L12 Ru3Nb was studied in DFT (PBEsol), where its formation energy per atom equals -0.12 eV atom⁻¹.

Within AM05, trigonal W3CrC2N2 (space group P3m1, trigonal) (remark: doubtful: it includes the strain energy of another functional's geometry) is found to have a formation energy per atom of -0.36 eV atom⁻¹.